Relaxed structures from a DFT study of Os on Pt's site at the coherent twin boundary on (111) in Pt (Fm-3m)

They can include metastable forms and reference structures, such as a clean host or a free molecule. Learned potentials proposed many of the starting structures, and made any amorphous part.

A guest at one site (OsPt191), relaxed in r2SCAN:
192
Lattice="8.3613 -4.8274 0 0 9.6548 0 0 0 36.4897" pbc="T T T"
Pt 5.551 -3.205 2.243
Pt 1.373 -0.793 2.199
Pt 4.169 -0.791 2.233
Pt 6.962 -0.822 2.233
Pt 0 1.585 2.199
Pt 2.81 1.622 2.243
Pt 5.592 1.613 2.233
Pt 1.399 4.006 2.233
Pt 4.193 4.037 2.233
Pt 6.989 4.035 2.199
Pt 0 6.41 2.243
Pt 2.769 6.44 2.233
Pt 6.964 -4.021 4.493
Pt 2.772 -1.601 4.496
Pt 5.56 -1.605 4.515
Pt 1.398 0.807 4.493
Pt 4.191 0.814 4.515
Pt 6.971 0.79 4.515
Pt 0 3.201 4.496
Pt 2.801 3.223 4.515
Pt 5.589 3.227 4.496
Pt 1.39 5.618 4.515
Pt 4.17 5.642 4.515
Pt 0 8.041 4.493
Pt 4.179 -2.413 6.787
Pt 6.968 -2.414 6.774
Pt 0 0 6.766
Pt 2.787 0 6.774
Pt 5.574 0 6.786
Pt 1.394 2.413 6.774
Pt 4.182 2.415 6.787
Pt 6.968 2.414 6.774
Pt 0 4.825 6.787
Pt 2.787 4.827 6.786
Pt 5.575 4.828 6.774
Pt 1.393 7.241 6.774
Pt 5.578 -3.221 9.083
Pt 1.393 -0.805 9.076
Pt 4.182 -0.807 9.084
Pt 6.969 -0.803 9.084
Pt 0 1.609 9.076
Pt 2.783 1.607 9.083
Pt 5.572 1.609 9.084
Pt 1.392 4.025 9.084
Pt 4.18 4.021 9.084
Pt 6.968 4.023 9.076
Pt 0 6.441 9.083
Pt 2.789 6.437 9.084
Pt 4.181 -2.414 11.385
Pt 6.968 -2.414 11.383
Pt 0 0 11.38
Pt 2.787 0 11.383
Pt 5.574 0 11.385
Pt 1.393 2.413 11.383
Pt 4.18 2.413 11.385
Pt 6.968 2.414 11.383
Pt 0 4.828 11.385
Pt 2.787 4.827 11.385
Pt 5.575 4.827 11.383
Pt 1.394 7.242 11.383
Pt 6.968 -4.023 13.655
Pt 2.786 -1.609 13.655
Pt 5.574 -1.609 13.656
Pt 1.393 0.804 13.655
Pt 4.181 0.805 13.656
Pt 6.968 0.805 13.656
Pt 0 3.218 13.655
Pt 2.787 3.218 13.656
Pt 5.575 3.219 13.655
Pt 1.393 5.632 13.656
Pt 4.181 5.632 13.656
Pt 0 8.046 13.655
Pt 5.574 -3.218 15.931
Pt 1.393 -0.804 15.931
Pt 4.181 -0.805 15.931
Pt 6.968 -0.805 15.931
Pt 0 1.609 15.931
Pt 2.787 1.609 15.931
Pt 5.574 1.609 15.931
Pt 1.393 4.023 15.931
Pt 4.181 4.023 15.931
Pt 6.968 4.023 15.931
Pt 0 6.437 15.931
Pt 2.787 6.437 15.931
Pt 4.181 -2.414 18.208
Pt 6.968 -2.414 18.208
Pt 0 0 18.208
Pt 2.787 0 18.208
Pt 5.574 0 18.208
Pt 1.394 2.414 18.208
Pt 4.181 2.414 18.208
Pt 6.968 2.414 18.208
Pt 0 4.827 18.208
Pt 2.787 4.827 18.208
Pt 5.574 4.827 18.208
Pt 1.394 7.241 18.208
Pt 6.968 -4.023 20.485
Pt 2.787 -1.609 20.485
Pt 5.574 -1.609 20.485
Pt 1.393 0.804 20.485
Pt 4.181 0.805 20.485
Pt 6.968 0.805 20.485
Pt 0 3.218 20.485
Pt 2.787 3.218 20.485
Pt 5.574 3.218 20.485
Pt 1.393 5.632 20.485
Pt 4.181 5.632 20.485
Pt 0 8.046 20.485
Pt 5.575 -3.219 22.76
Pt 1.393 -0.804 22.761
Pt 4.181 -0.805 22.759
Pt 6.968 -0.805 22.759
Pt 0 1.609 22.761
Pt 2.786 1.609 22.76
Pt 5.574 1.609 22.759
Pt 1.393 4.023 22.759
Pt 4.181 4.023 22.759
Pt 6.968 4.023 22.761
Pt 0 6.437 22.76
Pt 2.787 6.437 22.759
Pt 4.18 -2.413 25.03
Pt 6.968 -2.414 25.032
Pt 0 0 25.036
Pt 2.787 0 25.032
Pt 5.574 0 25.03
Pt 1.394 2.413 25.032
Pt 4.181 2.414 25.03
Pt 6.968 2.414 25.032
Pt 0 4.827 25.03
Pt 2.787 4.827 25.03
Pt 5.575 4.828 25.032
Pt 1.393 7.241 25.032
Pt 6.968 -4.023 27.34
Pt 2.783 -1.607 27.333
Pt 5.572 -1.609 27.332
Pt 1.393 0.805 27.34
Pt 4.182 0.807 27.332
Pt 6.969 0.803 27.332
Pt 0 3.213 27.333
Pt 2.789 3.218 27.332
Pt 5.578 3.221 27.333
Pt 1.392 5.63 27.332
Pt 4.18 5.634 27.332
Pt 0 8.046 27.34
Pt 4.182 -2.415 29.628
Pt 6.968 -2.414 29.641
Pt 0 0 29.65
Pt 2.787 0 29.641
Pt 5.574 0 29.63
Pt 1.393 2.413 29.641
Pt 4.179 2.413 29.628
Pt 6.968 2.414 29.641
Pt 0 4.829 29.628
Pt 2.787 4.827 29.63
Pt 5.575 4.827 29.641
Pt 1.394 7.242 29.641
Pt 5.589 -3.227 31.92
Pt 1.398 -0.807 31.923
Pt 4.191 -0.814 31.901
Pt 6.971 -0.79 31.901
Pt 0 1.614 31.923
Pt 2.772 1.601 31.92
Pt 5.56 1.605 31.901
Pt 1.39 4.037 31.901
Pt 4.17 4.013 31.901
Pt 6.964 4.021 31.923
Pt 2.801 6.432 31.901
Pt 0 6.454 31.92
Pt 6.989 -4.035 34.216
Pt 2.81 -1.622 34.173
Pt 5.592 -1.613 34.182
Pt 1.373 0.793 34.216
Pt 4.169 0.791 34.182
Pt 6.962 0.822 34.182
Pt 0 3.245 34.173
Pt 2.769 3.215 34.182
Pt 5.551 3.205 34.173
Pt 1.399 5.649 34.182
Pt 4.193 5.618 34.182
Pt 0 8.07 34.216
Pt 4.181 -2.414 36.453
Pt 6.984 -2.442 36.453
Os 0 0 36.453
Pt 2.755 0 36.453
Pt 5.574 0 36.453
Pt 1.377 2.386 36.453
Pt 4.181 2.414 36.453
Pt 6.984 2.442 36.453
Pt 0 4.827 36.453
Pt 2.787 4.827 36.453
Pt 5.607 4.827 36.453
Pt 1.377 7.269 36.453
